Simulation summary

formula, symmetry, system, theory, remark, result
InAl₂P₂As, "P3m1, trigonal", "neutral V_{P} defect (next to 3 Al and 1 In), supercell size: 24 atoms", r2SCANh, doubtful, total spin magnetic moment of the cell 0.500 μB; largest single-site spin moment (m_max) 0.037 μB
ordered Cd₀.₅Zn₀.₅S, "P3m1, trigonal", "Au_{Cd} defect (site 1 of 2), 25% Au-doped", PBEsol, doubtful, total spin magnetic moment of the cell 0.102 μB; largest single-site spin moment (m_max) 0.042 μB
Ga₂AlAs₃, "P3m1, trigonal", "Fe_{Ga} defect (site 3 of 4), on 1 of 12 sublattice sites", MS2, -, total spin magnetic moment of the cell 4.942 μB; largest single-site spin moment (m_max) 3.385 μB
B-niobia, "C2/c, monoclinic", "neutral V_{Nb} defect, supercell size: 28 atoms", PW91, -, total spin magnetic moment of the cell 5 μB; largest single-site spin moment (m_max) 1.431 μB
InGaAlAs₃, "P3m1, trigonal", "Zn_{Al} defect (site 2 of 2), 25% Zn-doped", PBEsol, doubtful, total spin magnetic moment of the cell 0.251 μB; largest single-site spin moment (m_max) 0.048 μB
cubic barium titanium oxide, "Pm-3m, cubic", "neutral V_{Ba} defect, supercell size: 40 atoms", rSCAN, doubtful, total spin magnetic moment of the cell 0.445 μB; largest single-site spin moment (m_max) 0.019 μB
sinoite (disilicon dinitride oxide), -, "neutral Hᵢ defect, supercell size: 40 atoms", rev-vdW-DF2, -, total spin magnetic moment of the cell 1 μB; largest single-site spin moment (m_max) 0.356 μB
LaYScAlO6, R3, "Ba substituting for La, 1 in 4", PBEsol, "doubtful: the moment doesn't fit the electron count, so bands are partly filled on this k-mesh", total spin magnetic moment of the cell 0.865 μB; largest single-site spin moment (m_max) 0.085 μB
Cd2ZnTe3, P3m1, "neutral Cd vacancy (site 2 of 2), 24-atom cell", PBE, "doubtful: the moment doesn't fit the electron count, so bands are partly filled on this k-mesh", total spin magnetic moment of the cell 0.740 μB; largest single-site spin moment (m_max) 0.054 μB
ordered Sc₀.₆Al₀.₄N, "C2/m, monoclinic", "neutral V_{Al} defect, supercell size: 30 atoms", PBEsol, doubtful, total spin magnetic moment of the cell 0.385 μB; largest single-site spin moment (m_max) 0.066 μB
ordered Si₁.₅Ge₁.₅N₄, "Pm, monoclinic", "Bi_{Si} defect (site 3 of 3), on 1 of 6 sublattice sites", MS2, doubtful, total spin magnetic moment of the cell 0.500 μB; largest single-site spin moment (m_max) 0.106 μB
Li2TaNbO6, R3, "neutral Ta vacancy, 40-atom cell", PBEsol, -, total spin magnetic moment of the cell 5 μB; largest single-site spin moment (m_max) 0.820 μB
ordered MgGe₀.₅Si₀.₅N₂, "Pc, monoclinic", "C_{N} defect (site 3 of 4), on 1 of 16 sublattice sites", PW91, -, total spin magnetic moment of the cell 1 μB; largest single-site spin moment (m_max) 0.667 μB
cubic tripotassium antimonide, -, "neutral V_{Sb} defect, supercell size: 32 atoms", PBE, -, total spin magnetic moment of the cell 0.979 μB; largest single-site spin moment (m_max) 0.075 μB
zinc silicon nitride (ZnSiN₂), "R3m, rhombohedral", "B_{Si} defect, 25% B-doped", LDA, doubtful, total spin magnetic moment of the cell 0.157 μB; largest single-site spin moment (m_max) 0.042 μB
ordered KBr₀.₅Cl₀.₅, "P4/mmm, tetragonal", "neutral V_{Br} defect, supercell size: 32 atoms", PBE, -, total spin magnetic moment of the cell 0.999 μB; largest single-site spin moment (m_max) 0.119 μB
ordered Ge₀.₅Si₂.₅N₄, "I-4, tetragonal", "C_{N} defect (next to 1 Ge and 2 Si), on 1 of 16 sublattice sites", PBE, -, total spin magnetic moment of the cell 1 μB; largest single-site spin moment (m_max) 0.380 μB
vacancy-ordered double perovskite cesium hexachlorostannate(IV), -, "neutral V_{Cs} defect, supercell size: 36 atoms", r2SCAN+D3(BJ), doubtful, total spin magnetic moment of the cell 1 μB
ordered Mg₀.₂₅Cd₀.₂₅Zn₀.₅S, "P3m1, trigonal", "neutral V_{Cd} defect, +1.5% biaxial strain in the (0001) plane, 32-atom supercell", LDA, doubtful, total spin magnetic moment of the cell 0.000 μB
ordered In₀.₂Ga₀.₄Al₀.₄As, "R3m, rhombohedral", "Sn_{As} defect (next to 4 Al), on 1 of 20 sublattice sites", PBE+rVV10L, doubtful, total spin magnetic moment of the cell 0.485 μB; largest single-site spin moment (m_max) 0.143 μB
ordered Mg₀.₅Cd₀.₅S₀.₅Se₀.₅, "Pmm2, orthorhombic", "neutral V_{Mg} defect (site 1 of 3), supercell size: 24 atoms", vdW-DF, "doubtful: the moment doesn't fit the electron count, so bands are partly filled on this k-mesh", total spin magnetic moment of the cell 1.224 μB; largest single-site spin moment (m_max) 0.260 μB
GeSi2N4, Cc, "Sb substituting for Si (site 2 of 2), 1 in 8", HSE06, doubtful, total spin magnetic moment of the cell 0.996 μB
BaPbTi₂O₆, "Pmm2, orthorhombic", "N_{O} defect (site 4 of 4), 16.7% N-doped", revTPSS, -, total spin magnetic moment of the cell 1 μB; largest single-site spin moment (m_max) 0.552 μB
Al₂GaN₃, "P3m1, trigonal", "Cd_{Al} defect (site 1 of 4), on 1 of 16 sublattice sites", r2SCAN+rVV10, -, total spin magnetic moment of the cell 1 μB; largest single-site spin moment (m_max) 0.225 μB
Ga₂Se₂S, "P1, triclinic", "As_{Se} defect (site 1 of 4), 8.33% As-doped", LDA, doubtful, total spin magnetic moment of the cell 0.000 μB; largest single-site spin moment (m_max) 0.000 μB
Na6O2BrCl, Fm-3m, "neutral Br vacancy, 40-atom cell", PBE, "doubtful: the moment doesn't fit the electron count, so bands are partly filled on this k-mesh", total spin magnetic moment of the cell 0.750 μB; largest single-site spin moment (m_max) 0.049 μB
spinel tricobalt tetraoxide, -, "neutral Hᵢ defect, supercell size: 28 atoms", r2SCAN, -, total spin magnetic moment of the cell 0.953 μB; largest single-site spin moment (m_max) 2.287 μB
ordered AlP₀.₂As₀.₈, "Cm, monoclinic", "neutral V_{As} defect (site 1 of 4), supercell size: 30 atoms", MS2, doubtful, total spin magnetic moment of the cell 0.333 μB; largest single-site spin moment (m_max) 0.034 μB
calcite-type nickel(II) carbonate, -, "Cr_{Ni} defect, on 1 of 8 sublattice sites", PBEsol, "doubtful: the moment doesn't fit the electron count, so bands are partly filled on this k-mesh", total spin magnetic moment of the cell 1.623 μB; largest single-site spin moment (m_max) 2.857 μB
wurtzite AlN, P63mc, "C substituting for N, 6.25% C", r2SCAN, -, total spin magnetic moment of the cell 1 μB; largest single-site spin moment (m_max) 0.366 μB
ordered InGa₀.₅Al₀.₅S₃, "R3, rhombohedral", "Sn_{In} defect (site 1 of 2), on 1 of 6 sublattice sites", PBE0, doubtful, total spin magnetic moment of the cell 0.500 μB; largest single-site spin moment (m_max) 0.130 μB
In₂BAlN₄, "I-4, tetragonal", "Zn_{In} defect (site 2 of 2), on 1 of 10 sublattice sites", HSE06+D3(BJ), doubtful, total spin magnetic moment of the cell 1 μB